DFT results

tantalum nitride (TaN) (I41md), (110) face, slab thickness = 9.2 Å
functional: r²SCAN
calculated band gap: 0.48 eV
lab value: bulk TaN (ε, hexagonal, P-62m): band gap 0 eV (a metal, no gap)